| formula | case | theory | remark | result |
|---|---|---|---|---|
| monoclinic hafnia | Y–Ta complex (Y(Hf)–Ta(Hf)), charge +1, spin 1/2, about C1 symmetry, nucleus: O with 3 Hf at 2.06 to 2.17 Å, 2.6 Å from the atom with the most spin | DD-PBE0 on HSE06 geometries | - | ¹⁷O A_iso -17.1 MHz; uniaxial hyperfine constant b of the oxygen-17 nucleus (A∥ = a + 2b) -18.2 MHz; ¹⁷O C_Q -1.64 MHz; site spin magnetisation (Voronoi-cell integration) 0.108 electrons |
| 2H-molybdenum disulphide | Se dopant on a S site, 2H polytype, at the measured lattice, charge 0, atom: Mo with 5 S at 2.40 Å and 1 Se at 2.52 Å, 2.5 Å from the defect | PBEsol ΔSCF on r²SCAN geometries | such values missed their lab check, which had only other elements | Mo 3d core-level shift (CLS) referenced to the ideal bulk crystal -0.07 eV |
| Cu(111) (clean) | band of the bend of CH bonded to two C and Cu (mixed with the bend of CH bonded to two C; the 3rd highest in wavenumber of 8 such; 2 modes per cell) at the reacting site after the step RuCp2 → Ru(C5H5)* + C5H5*, cell area 0.9 nm² | r²SCAN+rVV10 | such values missed their lab check in r2SCAN+rVV10; the product may have lower forms | intensity-weighted band centre (harmonic) 1053 cm⁻¹ |
| amorphous indium-zinc oxide (2:1 In:Zn) | Zn atom (bonded to 4 O; 3.52 Å from the defect) at an O vacancy holding one H (charge +1; as H on metal; the missing O was bonded to 4 In; nearest metals In at 2.1 Å, In at 2.2 Å, In at 2.4 Å, In at 2.8 Å and Zn at 3.7 Å) | HSE06 on r²SCAN geometries | such values missed their lab check; a learned potential made the glass; the structure isn't a minimum in HSE06 | ⁶⁷Zn NQCC (C_Q) -23.3 MHz |